a single Co adatom on Co(0001) with Bi in a quarter of its top layer by r2SCAN+rVV10 (remark: not checked against measurements; the adatom is metastable, as it's lower once it enters or rearranges the surface; the added element's arrangement is assumed) → adatom migration barrier for hopping in the most favourable direction 0.473 eV, activation energy for adatom exchange with a surface atom 0.588 eV
one adsorbed Ir atom on a (110)-oriented W substrate compressed by 3% along both in-plane directions by r2SCAN+rVV10 (remark: not checked against measurements) → adatom migration barrier for hopping in the most favourable direction 0.987 eV